We ran harmonic transition-state theory on rev-vdW-DF2 on the reaction Rh(C2H4)(acac)* → Rh(acac)* + C2H4* on Rh(100) (acac: acetylacetonate) (remark: this method missed its lab check on barriers) and found that its log10 of the forward rate constant in s⁻¹ (200 °C) is 6.4, its log10 of the forward rate constant in s⁻¹ (300 °C) is 7.4, its log10 of the forward rate constant in s⁻¹ (400 °C) is 8.2 and its log10 of the backward rate constant in s⁻¹ (300 °C, per site at unit coverages) is 8.5.

When Ag on Mg's site in MgO (Fm-3m) (net spin 1 μB at charge 0 and 0 μB at charge -1) is calculated with DD-r2SCAN (remark: such values missed their lab check), the relaxation energy (charge 0, from the geometry of charge -1) is 1.33 eV, the Huang Rhys factor (charge 0, from the geometry of charge -1) is 20, the effective phonon energy (charge 0, along the 0/-1 configuration coordinate) is 61 meV, the relaxation energy (charge -1, from the geometry of charge 0) is 1.45 eV, the Huang Rhys factor (charge -1, from the geometry of charge 0) is 21 and the effective phonon energy (charge -1, along the 0/-1 configuration coordinate) is 62 meV.

When polar orthorhombic (Pca21) ZrO2 with Ga on 6.25% of the cation sites and compensating vacancies on 1.56% of the O sites ((001) film at -1% biaxial strain, one quasi-random Zr30Ga2O63 cell, uniform polarization reversal with the polar and spacer layers swapping roles) is calculated with r2SCAN+rVV10, the mean travel of the anions relative to the cations is 0.488 Å and the effective charge of an anion over its travel is -2.01 e.

We ran DD-PBE0 on HSE06 geometries on Al on C's site next to O on C's site in C (Fd-3m) (charge -2, spin 1/2, about C1 symmetry, nucleus: O with 1 C at 1.29 Å and 1 Al at 1.64 Å, part of the defect, 1.88 Å from the atom with the most spin) and found that its isotropic ¹⁷O hyperfine coupling a is -209 MHz, its axial ¹⁷O hyperfine coupling b (A∥ = a + 2b) is -15.7 MHz, its quadrupole coupling eQVzz/h of ¹⁷O is -9.79 MHz and its net spin on the atom (in its Voronoi cell) is 0.116 electrons.

When the point defect Ni_Si in zinc-blende SiGe (an ordered alloy, charge -2, spin 1, about C3v symmetry, nucleus: Si with 4 Ge at 2.40 Å, 7.84 Å from the atom with the most spin, mean of 6 alike) is calculated with PBEsol on HSE06 geometries (remark: not a gapped ground state in this method), the net spin on the atom (in its Voronoi cell) is 0.010 electrons.

We ran HSE06 on a La_Al-Y_Al pair in alpha-aluminum(III) oxide (charge -1, spin 1/2, about C1 symmetry, nucleus: Al with 6 O at 1.80 to 1.99 Å, 4.72 Å from the atom with the most spin) (remark: the isotropic part lacks core polarization) and found that its principal ²⁷Al hyperfine value (smallest in size) is 48.8 MHz, its principal ²⁷Al hyperfine value (middle in size) is 48.9 MHz and its principal ²⁷Al hyperfine value (largest in size) is 53.5 MHz.

When the etch step (*O)2SiF2 + CH3F(g) → (*O)SiF3 + *OCH3 (CH3F breaking the Si-O back bond; once the site has reacted with 1 HF) on amorphous SiO2 with 4.1 F per nm² (at the Si that starts bonded to F at 1.56, F at 1.57, O at 1.60 and O at 1.60 Å, whose 1.60 Å bond breaks, 1.45 nm² cell) is calculated with HSE06-D3(BJ)//r2SCAN+rVV10 (remark: r2SCAN+rVV10 missed its lab check on barriers; one patch of a glass that a learned potential made; one site of one small amorphous model; the surface is metastable, as it has a lower form), the activation barrier (from the adsorbed state) is 2.62 eV, the transition-state energy (relative to the separated reactants) is 2.35 eV, the reverse barrier is 2.74 eV and the overall barrier (largest rise from any state to a later one) is 2.62 eV.

We ran LDA on a 3-layer stack of α-In2Se3-type In2S3 (fourfold side down) in AbBcA BcCaB CaAbC stacking (sites lettered from the bottom, anions in capitals) (remark: not checked against measurements; rough, as the gap is nearly or fully closed; the LDA lacks long-range dispersion) and found that its interlayer binding energy (per interface) is 11.41 meV/Å².

We ran HSE06 on O vacancy with added H near the amorphous HfO₂/amorphous SiO₂ interface (model 2) (1.0 Å into the amorphous HfO2 from interface 1) (remark: one site in one model; a metastable level; the passivant doesn't stay bonded at the defect; a nearby site is lower; a lower state of another sort isn't counted; its depth differs with its charge; this method missed its lab check) and found that its transition level above valence band of amorphous HfO2 (+3/+2) is 3.93 eV.

We ran PBEsol + non-self-consistent spin-orbit coupling on rescaled r2SCAN geometries on an unsupported (10-10) film with a thickness of 0.46 nm, made of Al₃Ir (P6₃/mmc) (4 atomic layers, both faces Al-terminated, 300 K, current along [1-210]) (remark: not checked against measurements; partly reconstructed from the ideal cut) and found that its ballistic conductance per width (Fermi level shifted by -0.2 eV) is 3.70 G₀/nm, its ballistic conductance per width (Fermi level shifted by -0.1 eV) is 3.22 G₀/nm, its ballistic conductance per width (Fermi level shifted by +0.1 eV) is 3.15 G₀/nm and its ballistic conductance per width (Fermi level shifted by +0.2 eV) is 2.92 G₀/nm.

When interstitial O next to interstitial O in HfO2 (Pca21) (charge -4, at a 3-fold site of O, C1 symmetry) is calculated with PBEsol at r2SCAN's lattice, the mean distance from O to 3 Hf neighbours (for the defect's O with the longer distance to its nearest Hf) is 2.061 Å and the mean distance from O to 2 Hf neighbours (for the defect's O with the shorter distance to its nearest Hf) is 2.046 Å.

We ran r2SCAN on an O atom (bonded to 1 Ga and 2 Zn; 3.19 Å from the defect) at an O vacancy with one H 2.6 Å away (charge -1; as H on metal; the missing O was bonded to 4 Zn; the metals nearest to the vacant site are Zn at 1.5 Å, Zn at 1.6 Å, Zn at 1.8 Å, Zn at 2.1 Å and Zn at 3.5 Å) in a-Ga-Zn-O (cation ratio Ga:Zn = 1:2) (remark: such values missed their lab check; a learned potential made the glass; metals trap two of the electrons, and in HSE06 such forms are almost never as stable as charge +1) and found that its quadrupole coupling C_Q of ¹⁷O is 5.14 MHz and its field-gradient asymmetry η is 0.16.

When the reaction Hf(CH3O)(MeCp)2(NH2)* → Hf(CH3OH)(MeCp)2(NH)* on Hf/N-terminated HfN(100) is calculated with harmonic transition-state theory on r2SCAN+rVV10//rev-vdW-DF2 (remark: the same calculation in rev-vdW-DF2 missed its lab check on barriers; the barrier may be far too high, as the path may not begin at the reactant's lowest pose), the log10 of the forward rate constant in s⁻¹ (200 °C) is -18.8, the log10 of the forward rate constant in s⁻¹ (300 °C) is -13.2 and the log10 of the forward rate constant in s⁻¹ (400 °C) is -9.2.

When an ordered monolayer of the carboxylic acid C12H24O3 (R-COOH → RCOO* + ½ H2, R = 11-hydroxyundecyl) on bare Co(0001) (3.81 molecules per nm², 1 per cell) is calculated with r2SCAN+rVV10 on rev-vdW-DF2 geometries (remark: this kind of calculation missed its lab check; such changes were mostly too negative), the change in work function on coating is -2.51 eV.

When a 2-atom Re cluster on a free monolayer of MoS2, with one top S in 16 missing (lowest flat-lying form) is calculated with r2SCAN+rVV10 (remark: the flat form isn't level), the shortest Re-Re distance within the cluster is 2.26 Å, the shortest distance to a surface S atom is 2.33 Å, the net Bader charge on the cluster is 0.48 e, the net Hirshfeld spin moment on the cluster is 1.3 μB and the adhesion energy against the free cluster frozen in this shape (positive if bound) is 6.46 eV.

We ran r2SCAN + T-matrix and Boltzmann transport on substitutional K on the Zn site in zincite (ZnO) (-1 charge state, 1 × 10²⁰ defects per cm³, excluding phonon scattering by free carriers) (remark: this method missed its lab check on dopants that give free carriers; the longest shear waves are probably too slow) and found that its mean phonon-defect scattering rate from the mass change alone (0.5 THz) is 0.0020 ns⁻¹ and its mean phonon-defect scattering rate from the mass change alone (1 THz) is 0.029 ns⁻¹.

We ran HSE06 on an N dangling bond (backed by two Ga and one Al) with added H near the interface of Si3N4 on the polar faces of Al0.25Ga0.75N (1.0 Å into the Al0.25Ga0.75N from interface 2, the N face, (000-1), of Al0.25Ga0.75N against Si3N4) (remark: one site in one model; the defect moves or rebonds away from this site; a lower structure may be missing; a form with H as a separate proton is probably lower; not checked against measurements) and found that its binding energy (positive if bound) relative to a free H atom (Fermi level at the VBM of Al0.25Ga0.75N) is 2.12 eV.

When Li+V co-substituted AlN in the zinc blende structure (cation site fractions: Li 8.33%, V 8.33%) (stress-free, one quasi-random Al40Li4V4N48 cell) is calculated with r2SCAN+rVV10 (remark: an electronic state is unsure), the effective coordination number of N is 3.8 and the mean bond length of N is 1.885 Å.

When an O atom (bonded to 2 In and 1 Ga; 3.11 Å from the defect) at interstitial H (charge -1; as a hydroxyl; nearest metals Ga at 2.3 Å, Zn at 2.5 Å, Zn at 2.8 Å, Ga at 2.9 Å and In at 2.9 Å) in non-crystalline In–Ga–Zn oxide with [In]:[Ga]:[Zn] = 2:3:1 is calculated with LAK on r2SCAN geometries (remark: such values missed their lab check; a learned potential made the glass; it may ionize in a larger cell; metals trap two of the electrons, and in HSE06 such forms are almost never as stable as charge +1), the quadrupole coupling C_Q of ¹⁷O is 5.28 MHz.

We ran transition-state theory with Eckart tunneling on ωB97M-V//ωB97X-D3(BJ) on Sn(CH₃)₂I₂ + HI → Sn(CH₃)I₃ + CH₄ (gas-phase protonolysis) (remark: this method missed its lab check on rates) and found that its log10 of the reaction probability per collision (100 °C, high-pressure limit) is -20.7, its log10 of the reaction probability per collision (200 °C, high-pressure limit) is -17.3, its log10 of the reaction probability per collision (300 °C, high-pressure limit) is -15.0 and its log10 of the reaction probability per collision (400 °C, high-pressure limit) is -13.4.

When a near-interface H_i at the InP(001)/pseudomorphic In₀.₅Ga₀.₅As interface (3.1 Å into the In0.5Ga0.5As from interface 1, bonded to 1 As at charge +1, bonded to 1 Ga at charge -1, Fermi level at the VBM of In0.5Ga0.5As, against H2 molecules) is calculated with r2SCAN (remark: one site in one model; not checked against measurements), the formation energy (charge +1) is 0.80 eV and the formation energy (charge 0) is 1.62 eV.

We ran r2SCAN+rVV10 on N2 adsorbed on fluorinated bixbyite In2O3(111), with 3.4 bridging F per nm² (coverage 0.56 per nm², intact) and found that its deformation energy of the surface is 0.01 eV, its deformation energy of the adsorbate is 0.00 eV, its interaction energy of the deformed adsorbate and surface is -0.28 eV, its nonlocal dispersion term of the adsorption energy is -0.11 eV, its zero-point energy change on adsorption is 0.03 eV and its highest harmonic wavenumber of the adsorbate is 2433 cm-1.

We ran LAK on r2SCAN geometries on crystalline InGaZnO₄ (R3m) containing 4.9×10²⁰ cm⁻³ of substitutional Ti on 4% of the In positions (crystal with Ga and Zn in separate layers, periodic array of neutral dopants, at the undoped r2SCAN lattice, no spin-orbit coupling) (remark: not checked against measurements) and found that its Fermi level above the conduction band edge (undoped host with as many electrons in jellium) is 0.763 eV.

We ran r2SCAN on the V_Si–P complex in vanadium disilicide (P6₂22) (P next to 5 V and 9 Si) and found that its vibrational energy ħω of P in the fixed host (lowest of three modes) is 35 meV, its vibrational energy ħω of P in the fixed host (middle of three modes) is 36 meV and its vibrational energy ħω of P in the fixed host (highest of three modes) is 40 meV.

When Cd on Y's site in YAG (Y3Al5O12) (Ia-3d) is calculated with DD-RSH-CAM (remark: the host's gap may be too wide; this method missed its lab check), the transition level above valence band (0/-1) is 2.20 eV and the transition level below conduction band (0/-1) is 5.88 eV.

When a Ca_Al-Ge_Al pair in wurtzite aluminium nitride (charge +1, spin 1/2, about C1 symmetry, nucleus: Al with 4 N at 1.86 to 1.94 Å, 1.94 Å from the atom with the most spin) is calculated with DD-PBE0 on HSE06 geometries, the quadrupole coupling eQVzz/h of ²⁷Al is 9.53 MHz and the net spin on the atom (in its Voronoi cell) is -0.001 electrons.

When the point defect Fe_Zn in zinc telluride (F-43m) (net spin 4 μB at charge 0 and 3 μB at charge -1) is calculated with HISS (remark: such values missed their lab check), the vertical emission energy if radiative (electron capture at charge 0) is 0.45 eV, the vertical photoionization energy (electron release from charge -1) is 0.73 eV, the vertical emission energy if radiative (hole capture at charge -1) is 1.90 eV and the vertical photoionization energy (hole release from charge 0) is 2.18 eV.

We ran LAK on r2SCAN geometries on an O atom (bonded to 3 Ga; 3.84 Å from the defect) at an O vacancy (charge 0; the missing O was bonded to 3 Ga; nearest metals Ga at 1.5 Å, Ga at 1.6 Å, Ga at 2.1 Å, Ga at 3.2 Å and Ga at 3.4 Å) in Ga₂O₃ in the amorphous state (remark: such values missed their lab check; a learned potential made the glass) and found that its quadrupole coupling C_Q of ¹⁷O is 6.40 MHz.

We ran dielectric-dependent r2SCAN hybrid on r2SCAN geometries on Cu substituting for Al at the Al core of a 30° Shockley partial in aluminum monophosphide (F-43m) (Burgers vector 1/6⟨112⟩, line along ⟨110⟩, glide plane (111), core structure: glide set, with its core atoms paired along the line, one defect per 15.5 Å of line) (remark: the same calculation in r2SCAN missed its lab check in Si) and found that its binding energy to the dislocation (positive if they attract, Fermi level 55% of the way up the gap, charge 0 at the core and -1 in the bulk) is 2.02 eV.

We ran transition-state theory on r2SCAN+rVV10 on the reaction Si-N + HBr → Si-Br + H-N of one molecule with one Si-N bond in Si₄O₅N₂ in the amorphous state (at one 1.75 Å bond picked for a low transition state, with the attacked Si bonded to 2 O and 2 N, and the leaving N to 3 Si at angles of 115° and 129° to the bond) (remark: not checked against measurements; a learned potential made the glass; may be several orders of magnitude too high; the attacked bond doesn't fully break; no tunnelling or back reaction) and found that its log10 of the rate constant in s⁻¹ (once the molecule is beside the bond, 25 °C) is 7.1 and its log10 of the rate per bond in s⁻¹ (in equilibrium with the gas at 1 bar, 25 °C) is 6.5.

When a Si atom (in H2Si2; bonded to H and Si, and to 4 Ta of the surface; one of 2 alike) of reacted Si2H6 (split into H2Si2 (on Ta) and 4 × H (on Ta)) on adsorbate-free Ta(110) (coverage 0.81 per nm²) is calculated with RPBE ΔSCF on r2SCAN+rVV10 geometries (remark: not checked against measurements; other products may be lower), the core-level Si 2p3/2 binding-energy shift (relative to Si bonded to 3 H and Si in gaseous Si2H6, after adding the adsorbate-free surface's work function) is -3.11 eV.

When initially bare monoclinic ZrO2(-111), after replacing 6.8 O per nm² by 2 Br each (1.33 nm² cell) is calculated with r2SCAN+rVV10 (remark: a rebuilt layer, which a real surface needn't reach; from a provisional projection), the mean ICOHP of the intact back bonds to O before the modification (surface Zr bonded to 2 Br of the added atoms) is -3.87 eV and the mean ICOHP of the intact back bonds to O after the modification (surface Zr bonded to 2 Br of the added atoms) is -4.27 eV.